Within r²SCAN, KAs4O6Cl (space group P6/mmm) is found to have a computed min. direct gap of 3.998 eV.
As measured, Zr3Au (Pm-3n) has a = 5.482 Å (A15). Within r²SCAN, A15 Zr3Au is found to have a cell parameter a of 5.510 Å, a density of 9.342 g/cm³ and a mean nearest-neighbour distance of 2.836 Å.
Within LDA, CaPb2Bi2 (space group P-3m1) is found to have a minimum optical phonon frequency ω_min at the Γ point (imaginary modes negative) of 27.70 cm^-1.
Within PET-OMat-S (machine-learned potential), AlBNAs (space group R3m) is found to have a c44 of 67.75 GPa, a ν_VRH of 0.223, a longitudinal sound velocity vl (polycrystalline) of 8.090 km/s, a shear sound speed (polycrystalline) of 4.830 km/s and a Debye temperature derived from elastic moduli of 682.5 K.